## Li3TeO4H in P21/m
r2SCAN+rVV10 results
conduction-band effective mass: 1.90 m_0